DFT results

Crystal, Case, Theory, Remark, Result
bare (100) face of MgO, "C atom (in C3H9Si; bonded to 3 H and Si; one of 3 alike) of the adsorbed product of the step SiMe3(NMe2) → SiMe3* + NMe2*, adsorbate coverage of 0.71 per nm²", r2SCAN+rVV10, the product may have lower forms, bond length C-H 1.09 Å; bond length C-Si 1.87 Å; height above the adsorbate-free surface's top heavy atom 2.9 Å
amorphous InGaZnO4 with 6.9 OH per nm², "C atom (in CH3Al; bonded to 3 H and Al) of the adsorbed product of the step O-H* + O-AlMe2* → (O)2AlMe* + CH4 (earlier: AlMe3 monomer binds at O-H and loses Me as CH4), coverage 0.86 per nm²", r2SCAN+rVV10, "one small patch, and a learned potential made the glass; the surface is metastable, as it has a lower form; the product may have lower forms", bond length C-H 1.09 Å; bond length C-Al 1.94 Å; height above the adsorbate-free surface's top heavy atom 0.8 Å
"dehydrated a-SiO2 surface carrying free OH groups (1.4 per nm²) alongside strained, exposed Si atoms", "C atom (bonded to 3 H and C) of intact adsorbed BuPO3H2, adsorbate coverage of 0.69 per nm²", r2SCAN+rVV10, "one small patch, and a learned potential made the glass; the surface is metastable, as it has a lower form; at best metastable, as a reacted form is lower", bond length C-H 1.09 Å; bond length C-C 1.52 Å; height above the adsorbate-free surface's top heavy atom 2.8 Å
"gaseous (2,4-dimethylpentadienyl)(ethylcyclopentadienyl)ruthenium (Ru(EtCp)(dmpd))", "C atom (bonded to 3 H and C; C-C 1.52 Å), molecule in vacuo", r2SCAN+rVV10, -, bond length C-H 1.09 Å
m-ZrO2, "carbon–hydrogen complex (C_O–H_i), q = -1, 4-coordinate O site, point group C1", HSE06 at r2SCAN's lattice, the structure may be metastable in r2SCAN, bond length C-H (at the defect) 1.102 Å
"bare NiSi(010), in the setting Pnma, whose b is the shortest axis", "C atom (bonded to H and 2 C, and to Si of the surface) of intact adsorbed MgCp2, coverage 0.89 per nm²", r2SCAN+rVV10, "the thin slab distorts; the surface is metastable, as it has a lower form; partly dissociated, with a bond stretched by over 18%; at best metastable, as a reacted form is lower", bond length C-H 1.09 Å; shortest bond length C-C 1.46 Å; longest bond length C-C 1.49 Å; bond length C-Si (to the surface) 2.00 Å; height above the adsorbate-free surface's top heavy atom 2.0 Å
bare (100) face of TiN, "C atom (bonded to 3 H and O; one of 4 alike) of intact adsorbed Hf(OMe)4, adsorbate coverage of 0.86 per nm²", r2SCAN+rVV10, -, bond length C-H 1.10 Å; bond length C-O 1.41 Å; height above the adsorbate-free surface's top heavy atom 2.9 Å
"hydroxylated monoclinic HfO2(-111), with 2.3 terminal OH and 2.3 bridging OH per nm²", "C atom (bonded to H and 2 C; one of 2 alike) of intact adsorbed pyrrole, coverage 0.76 per nm²", r2SCAN+rVV10, -, bond length C-H 1.08 Å; shortest bond length C-C 1.39 Å; longest bond length C-C 1.40 Å; height above the adsorbate-free surface's top heavy atom 1.7 Å